the solution-phase reaction H3PO4 + GeH(OH)(SiH3)2 → H2O + P(O)(OH)2(OGeH(SiH3)2) with water as the solvent (in pure water, 1 M undissociated molecules, continuum solvation only) was studied in PBE0-D3(BJ)/SMD//B3LYP-D4 (remark: checked against only a few measurements), where its reaction free energy at 25 °C equals -13.7 kJ mol⁻¹.

the aqueous-phase reaction between HF and SiF3(CF3) forming CHF3 and SiF4 (in pure water, 1 M undissociated molecules, continuum solvation only) was studied in ωB97M-V/C-PCM//B3LYP-D4 (remark: checked against only a few measurements), where its reaction free energy at 25 °C equals -180.6 kJ mol⁻¹.

Within r²SCAN-D4/SMD//B3LYP-D4, the aqueous reaction SiF3(C≡CH) + H2O → C2H2 + SiF3(OH) (undissociated molecules at 1 mol/L in pure water, no explicit solvent) (remark: checked against only a few measurements) is found to have a reaction free energy at 25 °C of -72.8 kJ mol⁻¹.

the solution-phase reaction H3PO4 + Al(NH2)2(NH3)(NHAl(NH2)2(NH3)) → P(O)(OH)2(OAl(NH2)2(NH3)) + Al(NH2)3(NH3) (solvent: water) (in pure water, 1 M undissociated molecules, continuum solvation only) was studied in r²SCAN-D4/SMD//B3LYP-D4 (remark: checked against only a few measurements), where its reaction free energy at 25 °C equals -158.4 kJ mol⁻¹.

Within r²SCAN-D4/SMD//B3LYP-D4, the aqueous-phase reaction between Si(OH)2(CH3)2 and HF forming CH4 and SiF(OH)2(CH3) (in pure water, 1 M undissociated molecules, continuum solvation only) (remark: checked against only a few measurements; the continuum hydrates HF too weakly) is found to have a reaction free energy at 25 °C of -150.4 kJ mol⁻¹.

Within ωB97M-V/SMD//B3LYP-D4, the aqueous-phase reaction between HOCl and Ge(GeH3)4 forming HCl and Ge(GeH3)3(OGeH3) (in pure water, 1 M undissociated molecules, continuum solvation only) (remark: checked against only a few measurements) is found to have a reaction free energy at 25 °C of -244.1 kJ mol⁻¹ and a reaction energy (electronic, no ZPE or thermal corrections) of -245.5 kJ mol⁻¹.

Within DLPNO-CCSD(T)/CBS//B3LYP-D4 plus ωB97M-V/SMD solvation, the aqueous-phase reaction between H2O2 and Al(OH)2(PH2)(H2O) forming H2O and Al(OH)2(OPH2)(H2O) (in pure water, 1 M undissociated molecules, continuum solvation only) (remark: checked against only a few measurements) is found to have a reaction free energy at 25 °C of -419.1 kJ mol⁻¹.

Within ωB97M-V/SMD//B3LYP-D4, the aqueous-phase reaction between H3PO4 and Hf(OH)3(NHHfF3) forming P(O)(OH)2(OHfF3) and Hf(OH)3(NH2) (in pure water, 1 M undissociated molecules, continuum solvation only) (remark: checked against only a few measurements) is found to have a reaction free energy at 25 °C of -66.7 kJ mol⁻¹ and a reaction energy (electronic, no ZPE or thermal corrections) of -66.0 kJ mol⁻¹.